DFT results

Within HSE06 on r2SCAN geometries, a Zn atom (bonded to 4 O; 2.75 Å from the defect) at an O vacancy holding two H (charge +2; as one H on metal and a hydroxyl; the missing O was bonded to 3 In; nearest metals In at 1.9 Å, In at 2.3 Å, In at 2.7 Å, Zn at 3.3 Å and Zn at 3.4 Å) in a-In-Zn-O (cation ratio In:Zn = 1:1) (remark: such values missed their lab check; a learned potential made the glass; includes a lasting rearrangement of the glass) is found to have a quadrupole coupling C_Q of ⁶⁷Zn of 24.2 MHz.
A Zn atom (bonded to 4 O; to 6 O without the defect; 2.45 Å from the defect) at an O vacancy holding one H (charge +1; as H on metal; the missing O was bonded to 2 Ga and 2 Zn; nearest metals Ga at 1.7 Å, Ga at 2.2 Å, Zn at 2.5 Å, Zn at 2.5 Å and Zn at 2.9 Å) in amorphous Ga-Zn oxide (Ga:Zn = 2:1) was studied in HSE06 on r2SCAN geometries (remark: such values missed their lab check; a learned potential made the glass; the sign means little, as η is near 1), where its quadrupole coupling C_Q of ⁶⁷Zn equals -28.1 MHz.
A Zn atom (bonded to 4 O; 2.81 Å from the defect) at interstitial H (charge +1; as a hydroxyl; nearest metals In at 2.4 Å, Zn at 2.4 Å, Zn at 2.5 Å, Zn at 2.6 Å and Zn at 2.7 Å) in amorphous oxide with a metal composition of In:Ga:Zn = 2:1:3 was studied in HSE06 on r2SCAN geometries (remark: such values missed their lab check; a learned potential made the glass), where its quadrupole coupling C_Q of ⁶⁷Zn equals 23.4 MHz.
Within HSE06 on r2SCAN geometries, a Zn atom (bonded to 4 O; 3.62 Å from the defect) (the higher in coupling of 2 such) at interstitial H (charge -1; as H on metal; nearest metals Zn at 1.7 Å, Zn at 1.7 Å, Zn at 2.6 Å, Zn at 2.7 Å and Zn at 2.9 Å) in amorphous In-Zn oxide (In:Zn = 1:2) (remark: such values missed their lab check; a learned potential made the glass; usually not the lowest form at this charge; includes a lasting rearrangement of the glass) is found to have a quadrupole coupling C_Q of ⁶⁷Zn of 11.2 MHz.
A Zn atom (bonded to 4 O at 1.91 to 2.08 Å) in amorphous oxide with a metal composition of In:Ga:Zn = 2:1:2 (defect-free, quenched sample 6) was studied in r2SCAN (remark: such values missed their lab check; a learned potential made the glass), where its quadrupole coupling C_Q of ⁶⁷Zn equals 18.4 MHz and its field-gradient asymmetry η equals 0.77.
A Zn atom (bonded to 4 O at 1.93 to 2.08 Å) in amorphous oxide with a metal composition of In:Ga:Zn = 2:3:1 (defect-free, quenched sample 5) was studied in r2SCAN (remark: such values missed their lab check; a learned potential made the glass; the sign means little, as η is near 1), where its quadrupole coupling C_Q of ⁶⁷Zn equals 17.0 MHz and its field-gradient asymmetry η equals 0.94.
A Zn atom (neighbours O at 1.91, 1.95 and 2.02 Å; H at 1.78 Å; nearest metal Zn at 2.95 Å; 1.78 Å from the defect) at an O vacancy holding two H (charge 0; as two H on metals; the missing O was bonded to 4 Zn; nearest metals Zn at 1.6 Å, Zn at 2.1 Å, Zn at 2.1 Å, Zn at 2.7 Å and Zn at 3.5 Å) in a-Ga-Zn-O (cation ratio Ga:Zn = 1:5) was studied in r2SCAN (remark: such values missed their lab check; a learned potential made the glass; includes a lasting rearrangement of the glass), where its quadrupole coupling C_Q of ⁶⁷Zn equals -18.2 MHz and its field-gradient asymmetry η equals 0.57.
A Zn atom (bonded to 4 O; 3.77 Å from the defect) at an O vacancy holding two H (charge 0; as two H on metals; the missing O was bonded to 2 In and 2 Zn; nearest metals Zn at 2.1 Å, Zn at 2.1 Å, In at 2.2 Å, In at 2.8 Å and Zn at 3.2 Å) in a-In-Zn-O (cation ratio In:Zn = 1:5) was studied in HSE06 on r2SCAN geometries (remark: such values missed their lab check; a learned potential made the glass), where its quadrupole coupling C_Q of ⁶⁷Zn equals -11.8 MHz.
Within LAK on r2SCAN geometries, a Zn atom (neighbours O at 1.98, 2.00 and 2.05 Å; H at 1.62 Å; nearest metal Zn at 3.00 Å; 1.62 Å from the defect) at an O vacancy with one H 2.9 Å away (charge -1; as H on metal; the missing O was bonded to 1 Ga and 2 Zn; the metals nearest to the vacant site are Ga at 1.5 Å, Zn at 1.7 Å, Zn at 1.8 Å, Zn at 2.7 Å and Ga at 3.3 Å) in amorphous oxide with a metal composition of In:Ga:Zn = 1:3:6 (remark: such values missed their lab check; a learned potential made the glass; metals trap two of the electrons, and in HSE06 such forms are almost never as stable as charge +1) is found to have a quadrupole coupling C_Q of ⁶⁷Zn of 18.3 MHz and a field-gradient asymmetry η of 0.45.
Within r2SCAN, a Zn atom (bonded to 4 O; 3.71 Å from the defect) at an O vacancy holding one H (charge +1; as H on metal; the missing O was bonded to 1 Ga and 3 Zn; nearest metals Zn at 1.9 Å, Zn at 1.9 Å, Ga at 2.0 Å, Zn at 2.4 Å and Zn at 3.7 Å) in a-Ga-Zn-O (cation ratio Ga:Zn = 1:1) (remark: such values missed their lab check; a learned potential made the glass) is found to have a quadrupole coupling C_Q of ⁶⁷Zn of 32.4 MHz and a field-gradient asymmetry η of 0.55.
A Zn atom (bonded to 4 O; 3.86 Å from the defect) at interstitial H (charge +1; as a hydroxyl; nearest metals Zn at 2.4 Å, In at 2.6 Å, In at 2.7 Å, In at 2.8 Å and Zn at 2.8 Å) in a-In-Zn-O (cation ratio In:Zn = 5:1) was studied in r2SCAN (remark: such values missed their lab check; a learned potential made the glass), where its quadrupole coupling C_Q of ⁶⁷Zn equals 24.4 MHz and its field-gradient asymmetry η equals 0.86.
Within HSE06 on r2SCAN geometries, a Zn atom (bonded to 4 O; 3.59 Å from the defect) at an O vacancy with one H 3.6 Å away (charge -1; as H on metal; the missing O was bonded to 1 Ga and 3 Zn; the metals nearest to the vacant site are Zn at 1.2 Å, Ga at 1.6 Å, Zn at 2.4 Å, Ga at 3.0 Å and Ga at 3.5 Å) in amorphous oxide with a metal composition of In:Ga:Zn = 1:3:2 (remark: such values missed their lab check; a learned potential made the glass; metals trap two of the electrons, and in HSE06 such forms are almost never as stable as charge +1) is found to have a quadrupole coupling C_Q of ⁶⁷Zn of 15.0 MHz.